Computed values

[rev-vdW-DF2] solid Al(C13H35N3Si3)Cl (C13H35N3Si3 has SMILES C[Si](C)(C)[N-]CCN(CC[N-][Si](C)(C)C)[Si](C)(C)C), molecular solid, space group: P21/c, formula units per primitive cell: 4: mean r(Al–Cl) = 2.177 angstrom, mean r(Al–N) = 1.892 angstrom, smallest intermolecular Cl–H separation = 2.72 angstrom, shortest intermolecular H···H distance = 2.12 angstrom, smallest intermolecular Si–H separation = 3.17 angstrom